Simulation summary

[DFT (r2SCAN)] Ba₄ZrTaRu₂O₁₂ [R3̄m], +0.5% biaxial strain parallel to (0001): density of electronic states g(E) within roughly 0.4 eV on either side of the Fermi level = 0.224 states/eV per atom, spin polarization ratio near the Fermi energy = -99.18 %, maximum site-projected spin moment = 0.952 Bohr magnetons, total energy per atom referenced to zero strain = 0.529 meV/atom, mean in-plane normal stress in the tension-positive convention = 1.159 GPa
[DFT (LDA)] FeCo₂Al₃ [I4/mmm] (remark: doubtful: the average over energy may be far from the value at the Fermi level itself, and can even change the other way): density of electronic states g(E) within roughly 0.4 eV on either side of the Fermi level = 0.686 states/eV per atom